Simulation summary

AlTaO$_4$ (No. 13)
functional: r2SCAN+rVV10
bulk modulus B$_0$: 234 GPa

SrAg$_4$In$_8$ (No. 139), (100) face
functional: RPBE
remark: relaxed again to a volume 9% larger than its try's
E$_{ad}$ of H using RPBE: 0.20 eV